Calculations on C1 Hf2 Sb1(11-20) (No. 166) (10.1 Å thick film) with r2SCAN meta-GGA yield a work function Φ of 4.13 eV. With r2SCAN meta-GGA, we obtain for a neutral Te vacancy (VTe) (site 1 of 7) in Hg5 Mg2 Te7 (No. 8) (42 atoms per supercell) a mean outward displacement of first-shell atoms from the defect site of -0.160 Å and a max. displacement of host atoms of 1.743 Å. Calculations on F2 Ni1 Pd1(11-20) (No. 166) (4.3 Å thick film) with DFT (PBEsol) yield a surface energy σ of 0.67 J m-2. With DFT (PBEsol), we obtain for Ir1 Sr1 Zn2 (No. 194) a formation energy per atom of -0.24 eV per atom. Calculations on Au1 Li2 Sn2(001) (No. 141) (14.7 Å thick film) with PBEsol+D3 (remark: doubtful: it includes the strain energy of another functional's geometry) yield a surface energy σ of 1.29 J m-2. Calculations on an O-for-Br substitution (OBr) in Br2 Cl2 Cs2 Pt1 (No. 25) (1 out of 8) with HSE06 hybrid DFT yield a computed widest band gap in the vicinity of the Fermi level of 2.366 eV, a computed E_gap (HOMO-LUMO) of 2.366 eV, a net μ_spin per cell of 1 μB and a maximum site-projected spin moment of 0.588 μB. Calculations on Ba1 Li2 Sb2 Sr1(11-20) (No. 164) (4.8 Å thick film) with HSE06 hybrid DFT yield a surface energy σ of 0.56 J m-2. Calculations on a neutral In vacancy (VIn) in As1 Ga3 In1 Sb3 (No. 25) (supercell size: 32 atoms, reference: pure elements) with HSE06 hybrid DFT yield a formation energy E_f of 2.73 eV.